With r²SCAN+rVV10, we obtain for the reaction H2S(g) → SH* + H* (dissociative adsorption) at two bonded surface atoms (bare Ge and bare Ge) on hydrogen-passivated germanium (110) surface outside the reaction site (in-plane supercell area 1.36 nm²) a zero-point correction to the activation barrier (from the adsorbed state) of -0.09 eV, a zero-point correction to the transition-state energy (relative to the separated reactants) of -0.02 eV, a zero-point correction to the adsorption energy before reaction of 0.07 eV and a zero-point correction to the reaction energy (from the separated reactants to the product) of 0.05 eV.
Calculations on the etch step (*Ge)2(*SiBr)GeBr → (*Ge)2GeBr2 + *Si (Br moving from its neighbour; once the site has reacted with 1 Br2) on bare Si0.5Ge0.5(100), with buckled dimers (p(2×2)) (1.22 nm² cell) with r²SCAN+rVV10 (remark: one random arrangement of the alloy; other bonds change too; the saddle covers only a later part of the step) yield a zero-point correction to the activation barrier of -0.02 eV.
With r²SCAN+rVV10, we obtain for the etch step (*O)2Si(OH)2 + HCl(g) → (*O)SiCl(OH)2 + *OH (HCl breaking the Si-O back bond) on OH-covered amorphous SiO₂ (4.1 nm⁻²) (site with one Si atom initially bonded to four O atoms (1.60, 1.63, 1.64, 1.64 Å), 1.45 nm² surface cell) (remark: one patch of a glass that a learned potential made; one site of one small amorphous model; the surface is metastable, as it has a lower form) a zero-point correction to the activation barrier (from the adsorbed state) of 0.06 eV, a zero-point correction to the transition-state energy (relative to the separated reactants) of 0.11 eV, a zero-point correction to the adsorption energy before reaction of 0.05 eV and a zero-point correction to the reaction energy (from the separated reactants to the product) of 0.10 eV.
Calculations on the reaction SiHCl3(g) → SiCl3* + H* (dissociative adsorption) at the two atoms of one dimer (bare Si and bare Si) on clean Si(001)-2×1 (2.36 nm² cell) with r²SCAN+rVV10 yield a zero-point correction to the activation barrier (from the adsorbed state) of -0.03 eV, a zero-point correction to the transition-state energy (relative to the separated reactants) of -0.02 eV, a zero-point correction to the adsorption energy before reaction of 0.01 eV and a zero-point correction to the reaction energy (from the separated reactants to the product) of 0.02 eV.
Calculations on the reaction N-GaMe2* + NH3 → N-GaMe(NH2)* + CH4 (co-reactant's ligand exchange; following N-H* + GaMe3 → N-GaMe2* + CH4; the grafted Ga is bonded to one N and one NH2 of the surface) on GaN (101̄0) surface, NH₂:Ga = 1:1 and H:N = 1:1 in the top layer, NH₂ on Ga and H on N (in-plane supercell area 0.99 nm²) with r²SCAN+rVV10 yield a zero-point correction to the activation barrier (from the adsorbed state) of -0.16 eV, a zero-point correction to the transition-state energy (relative to the separated reactants) of -0.08 eV, a zero-point correction to the adsorption energy before reaction of 0.08 eV and a zero-point correction to the reaction energy (from the separated reactants to the separated products) of -0.01 eV.
Calculations on the ligand transfer F* + Zn(CH3)2 → CH3* + ZnF(CH3), which hands CH3 to a top Al atom (originally bonded to 3 O and 3 F) on fluorinated α-Al₂O₃ (0001) surface with an F coverage of 15.3 nm⁻² (1.37 nm² slab cell) with r²SCAN+rVV10 yield a zero-point correction to the activation barrier (from the adsorbed state) of -0.01 eV, a zero-point correction to the transition-state energy (relative to the separated reactants) of 0.02 eV and a zero-point correction to the adsorption energy before reaction of 0.03 eV.
With r²SCAN+rVV10, we obtain for the reaction AsH3(g) → AsH2* + H* (dissociative adsorption; AsH2 goes to the Si atom and H to the C atom) at the two atoms of one dimer (bare Si and bare C) on unpassivated, adsorbate-free Si(001) surface, 2×1 (in-plane supercell area 2.36 nm²) a zero-point correction to the activation barrier (from the adsorbed state) of -0.08 eV, a zero-point correction to the transition-state energy (relative to the separated reactants) of -0.01 eV, a zero-point correction to the adsorption energy before reaction of 0.07 eV and a zero-point correction to the reaction energy (from the separated reactants to the product) of 0.14 eV.
With r²SCAN+rVV10, we obtain for the reaction O-MoO2Cl* + H2O → O-MoO2(OH)* + HCl (co-reactant's ligand exchange; following O-H* + MoO2Cl2 → O-MoO2Cl* + HCl; the grafted Mo is bonded to two O of the surface) on hydroxylated monoclinic HfO2(-111), with 2.3 terminal OH and 2.3 bridging OH per nm² (1.31 nm² cell) a zero-point correction to the activation barrier (from the adsorbed state) of -0.11 eV, a zero-point correction to the transition-state energy (relative to the separated reactants) of 0.00 eV, a zero-point correction to the adsorption energy before reaction of 0.11 eV and a zero-point correction to the reaction energy (from the separated reactants to the separated products) of -0.08 eV.